DFT results

- clean W(110), reaction C9H13O3Si* + H2O → SiPh(OMe)3 + OH* at a full inhibitor layer of trimethoxy(phenyl)silane (bound by SiPh(OMe)3 → SiC9H13O3* + ½ H2; 1.3 per nm²), 1.48 nm² cell, gas at 10 Pa: transition-state theory on rev-vdW-DF2//r2SCAN+rVV10 (remark: r2SCAN+rVV10 missed its lab check on layers' densities and losses; a higher saddle may lie on the way; crowded by its periodic images; some of the layer's molecules broke further as it was packed) log10 of the reverse rate constant in s⁻¹ (250 °C) 0.4, log10 of the reaction probability per collision (250 °C) -12.1
- clean Cu(111), reaction C4H11O3Si* + H2O → Si(nBu)(OH)3 + OH* at a full inhibitor layer of butyltrihydroxysilane (bound by Si(nBu)(OH)3 → SiC4H11O3* + ½ H2; 5.4 per nm²), 1.48 nm² cell, gas at 10 Pa: transition-state theory on r2SCAN+rVV10 (remark: this method missed its lab check on layers' densities and losses; a higher saddle may lie on the way; a lower path may exist) log10 of the reverse rate constant in s⁻¹ (250 °C) 13.0, log10 of the reaction probability per collision (250 °C) -10.2
- pristine TiN(100), reaction [C2H5S]* + Mo(CO)6 → [C2H5S]Mo(CO)5* + CO at a full inhibitor layer of ethanethiol (bound by EtSH → C2H5S* + ½ H2; 5.0 per nm²), less one molecule per cell,, 1.78 nm² cell, gas at 10 Pa: transition-state theory on r2SCAN+rVV10 (remark: not checked against measurements; other bonds change too; with estimated vibrations) log10 of the reverse rate constant in s⁻¹ (250 °C) 10.0